DFT results

formula	symmetry	case	theory	static dielectric constant	experiment
HfZr3O8	Pmm2	+1.5% shear strain between [100] and [010]	GGA-PBEsol	52.4	-
15R-zinc sulphide	-	-	GGA-PBEsol	8.9	ZnS (phase not stated): static permittivity 8.3 (300 K)